Calculated properties

HSE06-D3(BJ)//r²SCAN+rVV10 predicts that the reaction O-H* + Hf(NMe2)4 → O-Hf(NMe2)3* + HNMe2 (Hf(NMe2)4 = tetrakis(dimethylamido)hafnium) at a full inhibitor layer of (dimethylamino)trimethylsilane (bound by SiMe3(NMe2) + H* → SiC3H9* + C2H7N; 3.1 per nm²), less one molecule per cell, on hydroxylated monoclinic HfO2(-111) surface with 2.3 terminal and 2.3 bridging OH groups per nm² (slab cell with a surface area of 1.31 nm²) (remark: not checked against measurements; a surface atom is drawn up, over an unknown barrier; the reference layer relaxed to a lower form) has a reaction energy from the separated reactants to the adsorbed products of -0.42 eV.

transition-state theory on rev-vdW-DF2//r²SCAN+rVV10 gives the reaction Ru(EtCp)2 → C14H17Ru* + H* (by C-H scission, on the surface's metal atoms; Ru(EtCp)2 = bis(ethylcyclopentadienyl)ruthenium) at a full inhibitor layer of phenylphosphonic acid (bound by PhPO3H2 → PC6H6O3* + ½ H2; 4.5 per nm²) on bare TiN(100) (1.78 nm² cell, gas at 10 Pa) (remark: not checked against measurements; from a constrained structure, not a true saddle; with estimated vibrations) a log10 of the probability of reaction per gas-surface collision at 250 °C of -34.3.

transition-state theory on optB88-vdW//r²SCAN+rVV10 predicts that (tert-butylimido)tris(dimethylamido)tantalum adsorbed on a full inhibitor layer of (dimethylamino)trimethylsilane (bound by SiMe3(NMe2) + H* → SiC3H9* + C2H7N; 2.8 per nm²) on OH-terminated amorphous SiO2 (4.1 OH nm⁻²) (slab cell with a surface area of 1.45 nm²) (remark: not checked against measurements; one patch of a glass that a learned potential made; the slab has a lower form; with estimated vibrations) has a decadic logarithm of the molecular desorption rate constant in s⁻¹ at 150 °C of 10.0, a decadic logarithm of the molecular desorption rate constant in s⁻¹ at 250 °C of 11.9 and a decadic logarithm of the molecular desorption rate constant in s⁻¹ at 350 °C of 13.1.